Computed values

SevenNet-l3i5+D3(BJ) (machine-learned potential) gives InGeS3 (P-31m) a lowest optical phonon at the zone centre (negative if imaginary) of 46.83 cm⁻¹.
PET-OMat-S (machine-learned potential) gives Sc2RuCo (P4/mmm, No. 123) a lowest optical phonon at the zone centre (negative if imaginary) of 136.9 cm⁻¹.
rVV10 predicts that PbCdSn2S4 (Pm, No. 6) has a lowest optical phonon at the zone centre (negative if imaginary) of 30.61 cm⁻¹.
PET-MAD-S 1.6 (machine-learned potential) predicts that Y3ScAg2 (P4/mmm) has a lowest optical phonon at the zone centre (negative if imaginary) of 61.30 cm⁻¹.